compound, case, functional, remark, ΔE_mix vs. isostructural 2D PtSSe and 2D PtTeSe [meV/atom]
Pt4Te3SSe4, 2D sheet, HSE06 hybrid DFT, doubtful: it includes the strain energy of another functional's geometry, -1.240